formula & space group & system & theory & remark & ²⁹Si HFC A$_{xx}$ (principal value of smallest magnitude) [MHz] & median-magnitude eigenvalue of A(²⁹Si) [MHz] & ²⁹Si principal hyperfine coupling constant of largest magnitude [MHz] \\
\hline
4H-SiC & P63mc & Rh on Si's site, 4H polytype, charge 0, spin 1/2, on the hexagonal site of Si, about Cs symmetry, nucleus: Si with 4 C at 1.86 to 1.88 Å, 3.12 Å from the atom with the most spin & hybrid DFT (HSE06) & the isotropic part lacks core polarization & -16.4 & -17.2 & -21.4 \\
diamond cubic Si & Fd-3m & Au on Si's site next to Te on Si's site, charge 0, spin 1/2, about Cs symmetry, nucleus: Si with 4 Si at 2.36 to 2.37 Å, 5.9 Å from the atom with the most spin, mean of 2 alike & hybrid DFT (HSE06) & the isotropic part lacks core polarization & -24.9 & -25.7 & -38.5 \\